Calculations on the reaction O-H* + AlH3(NMe3) → O-AlH2(NMe3)* + H2 (first ligand exchange) on α-cristobalite SiO₂(101) with a single-silanol density of 4.9 nm⁻² (1.63 nm² cell) with HSE06-D3(BJ)//r²SCAN+rVV10 (remark: not checked against measurements) yield an adsorption energy before reaction (negative if bound) of -0.84 eV, a reaction energy (from the separated reactants to the separated products) of -1.96 eV, a reaction energy (from the separated reactants to the separated products, at the best site found) of -2.11 eV, a reaction energy (from the separated reactants to the adsorbed products, before desorption) of -2.05 eV and a desorption energy of the gaseous product of 0.09 eV.